DFT results

Calculations on NiGaAlO4 (Imma) (at a temperature of 300 K) with r2SCAN+U yield a lattice thermal conductivity of 39 W/(m K), an isotopically pure lattice thermal conductivity of 40 W/(m K), a lattice thermal conductivity in 100 nm grains of 16 W/(m K), a lattice thermal diffusivity of 13 mm²/s, an isochoric heat capacity of 3.04 MJ/(m³ K) and a heat capacity weighted anharmonic linewidth percent of frequency of 0.73.
Calculations on Gd3NCl6 (P-1) (at a temperature of 300 K) with r²SCAN yield a lattice thermal conductivity of 0.61 W/(m K), an isotopically pure lattice thermal conductivity of 0.61 W/(m K), a lattice thermal conductivity in 100 nm grains of 0.55 W/(m K), a lattice thermal diffusivity of 0.39 mm²/s, an isochoric heat capacity of 1.57 MJ/(m³ K) and a heat capacity weighted anharmonic linewidth percent of frequency of 6.8.
With r²SCAN, we obtain for Ca5MnP4 (Cm) (at a temperature of 300 K) a lattice thermal conductivity of 1.4 W/(m K), an isotopically pure lattice thermal conductivity of 1.4 W/(m K), a lattice thermal conductivity in 100 nm grains of 1.1 W/(m K), a lattice thermal diffusivity of 0.92 mm²/s, an isochoric heat capacity of 1.55 MJ/(m³ K) and a heat capacity weighted anharmonic linewidth percent of frequency of 4.5.
Calculations on Sr4PdO6 (R-3c) (at a temperature of 600 K) with r²SCAN yield a lattice thermal conductivity (a) of 1.9 W/(m K), a lattice thermal conductivity (b) of 1.9 W/(m K) and a lattice thermal conductivity (c) of 2.4 W/(m K).
Calculations on CuMg5O6 (C2/m) (at 600 K) with r²SCAN yield a lattice thermal conductivity (a) of 6.3 W/(m K), a lattice thermal conductivity (b) of 6.9 W/(m K) and a lattice thermal conductivity (c) of 6.3 W/(m K).
Calculations on PdSiF6 (R-3) (at 600 K) with r²SCAN yield a lattice thermal conductivity of 3.8 W/(m K), an isotopically pure lattice thermal conductivity of 3.8 W/(m K), a lattice thermal conductivity in 100 nm grains of 2.8 W/(m K), a lattice thermal diffusivity of 1.2 mm²/s, an isochoric heat capacity of 3.28 MJ/(m³ K) and a heat capacity weighted anharmonic linewidth percent of frequency of 5.0.
With r²SCAN, we obtain for Bi3InMo2O12 (C2/c) (at 600 K) a lattice thermal conductivity (a) of 1.1 W/(m K), a lattice thermal conductivity (b) of 0.86 W/(m K) and a lattice thermal conductivity (c) of 1.3 W/(m K).
Calculations on Sr2AuP (P21/m) (at a temperature of 600 K) with r2SCAN+rVV10 yield a lattice thermal conductivity of 1.0 W/(m K), an isotopically pure lattice thermal conductivity of 1.0 W/(m K), a lattice thermal conductivity in 100 nm grains of 0.80 W/(m K), a lattice thermal diffusivity of 0.67 mm²/s, an isochoric heat capacity of 1.50 MJ/(m³ K) and a heat capacity weighted anharmonic linewidth percent of frequency of 4.6.
Calculations on HfFeRhAl (F-43m) (at a temperature of 300 K) with r²SCAN yield a lattice thermal conductivity of 19 W/(m K), an isotopically pure lattice thermal conductivity of 19 W/(m K), a lattice thermal conductivity in 100 nm grains of 9.0 W/(m K), a lattice thermal diffusivity of 7.2 mm²/s, an isochoric heat capacity of 2.62 MJ/(m³ K) and a heat capacity weighted anharmonic linewidth percent of frequency of 0.46.
Calculations on BaNb4O6 (P4/mmm) (at a temperature of 600 K) with r²SCAN (remark: metallic, and in good metals electrons carry most of the heat; by r2SCAN, their part is 29 W/(m K) at 300 K; the lattice part leaves out scattering by electrons, so may be too high) yield a lattice thermal conductivity (a) of 6.3 W/(m K), a lattice thermal conductivity (b) of 6.3 W/(m K) and a lattice thermal conductivity (c) of 3.3 W/(m K).
Calculations on Sr3CoRuO6 (C2/c) (at a temperature of 600 K) with r2SCAN+U yield a lattice thermal conductivity (a) of 2.0 W/(m K), a lattice thermal conductivity (b) of 1.6 W/(m K) and a lattice thermal conductivity (c) of 1.6 W/(m K).
With r²SCAN, we obtain for stannite Cu2ZnGeSe4 (at a temperature of 300 K) a lattice thermal conductivity of 7.0 W/(m K), an isotopically pure lattice thermal conductivity of 7.1 W/(m K), a lattice thermal conductivity in 100 nm grains of 3.0 W/(m K), a lattice thermal diffusivity of 3.9 mm²/s, an isochoric heat capacity of 1.81 MJ/(m³ K) and a heat capacity weighted anharmonic linewidth percent of frequency of 2.3. Experiment gives Cu2ZnGeSe4 (phase not stated) a thermal conductivity of 3.21 W/(m K) (300 K).
With r²SCAN, we obtain for Ca6N2Se3 (R-3c) (at a temperature of 300 K) a lattice thermal conductivity (a) of 2.2 W/(m K), a lattice thermal conductivity (b) of 2.2 W/(m K) and a lattice thermal conductivity (c) of 3.6 W/(m K).
With r²SCAN, we obtain for Cd2OSe (Cmc21) (at 300 K) a lattice thermal conductivity (a) of 2.3 W/(m K), a lattice thermal conductivity (b) of 1.2 W/(m K) and a lattice thermal conductivity (c) of 1.7 W/(m K).
With r²SCAN, we obtain for Hg2CdZnS4 (I-42m) (at 300 K) a lattice thermal conductivity of 1.2 W/(m K), an isotopically pure lattice thermal conductivity of 1.2 W/(m K), a lattice thermal conductivity in 100 nm grains of 0.98 W/(m K), a lattice thermal diffusivity of 0.75 mm²/s, an isochoric heat capacity of 1.60 MJ/(m³ K) and a heat capacity weighted anharmonic linewidth percent of frequency of 3.8.
Calculations on YbBi2O4Cl (P4/mmm) (at a temperature of 300 K) with r²SCAN yield a lattice thermal conductivity of 7.2 W/(m K), an isotopically pure lattice thermal conductivity of 7.2 W/(m K), a lattice thermal conductivity in 100 nm grains of 5.3 W/(m K), a lattice thermal diffusivity of 3.3 mm²/s, an isochoric heat capacity of 2.15 MJ/(m³ K) and a heat capacity weighted anharmonic linewidth percent of frequency of 2.5.
Calculations on CsNaHfO3 (Cmcm) (at a temperature of 600 K) with r²SCAN yield a lattice thermal conductivity of 2.0 W/(m K), an isotopically pure lattice thermal conductivity of 2.0 W/(m K), a lattice thermal conductivity in 100 nm grains of 1.8 W/(m K), a lattice thermal diffusivity of 0.90 mm²/s, an isochoric heat capacity of 2.27 MJ/(m³ K) and a heat capacity weighted anharmonic linewidth percent of frequency of 5.2.
With r²SCAN, we obtain for CeOs4B4 (P42/n) (at a temperature of 600 K) a lattice thermal conductivity (a) of 5.8 W/(m K), a lattice thermal conductivity (b) of 5.8 W/(m K) and a lattice thermal conductivity (c) of 11 W/(m K).
Calculations on MgNb4O10 (P1) (at a temperature of 600 K) with r²SCAN yield a lattice thermal conductivity of 3.2 W/(m K), an isotopically pure lattice thermal conductivity of 3.2 W/(m K), a lattice thermal conductivity in 100 nm grains of 2.6 W/(m K), a lattice thermal diffusivity of 1.0 mm²/s, an isochoric heat capacity of 3.23 MJ/(m³ K) and a heat capacity weighted anharmonic linewidth percent of frequency of 3.8.
With r2SCAN+rVV10, we obtain for SrLaAgSe3 (Pnma) (at a temperature of 300 K) a lattice thermal conductivity (a) of 1.1 W/(m K), a lattice thermal conductivity (b) of 1.8 W/(m K) and a lattice thermal conductivity (c) of 0.91 W/(m K).
Calculations on EuVO4 (I41/a) (at a temperature of 300 K) with r²SCAN yield a lattice thermal conductivity (a) of 6.8 W/(m K), a lattice thermal conductivity (b) of 6.8 W/(m K) and a lattice thermal conductivity (c) of 5.4 W/(m K).
Calculations on BaY2PtO5 (P4/mbm) (at 600 K) with r²SCAN yield a lattice thermal conductivity (a) of 1.7 W/(m K), a lattice thermal conductivity (b) of 1.7 W/(m K) and a lattice thermal conductivity (c) of 2.4 W/(m K).
With r2SCAN+rVV10, we obtain for ordered MgTe0.8S0.2 (P3m1) (at a temperature of 300 K) a lattice thermal conductivity of 5.8 W/(m K), an isotopically pure lattice thermal conductivity of 6.0 W/(m K), a lattice thermal conductivity in 100 nm grains of 3.3 W/(m K), a lattice thermal diffusivity of 4.7 mm²/s, an isochoric heat capacity of 1.24 MJ/(m³ K) and a heat capacity weighted anharmonic linewidth percent of frequency of 1.3.
Calculations on GaAl3P4 (P-43m) (at 600 K) with r²SCAN yield a lattice thermal conductivity of 21 W/(m K), an isotopically pure lattice thermal conductivity of 21 W/(m K), a lattice thermal conductivity in 100 nm grains of 11 W/(m K), a lattice thermal diffusivity of 11 mm²/s, an isochoric heat capacity of 1.93 MJ/(m³ K) and a heat capacity weighted anharmonic linewidth percent of frequency of 0.88.